SnGe (space group P-3m1)
functional: LDA
electronic DOS in a window of about ±0.4 eV centered on the Fermi energy: 0.095 states/eV per atom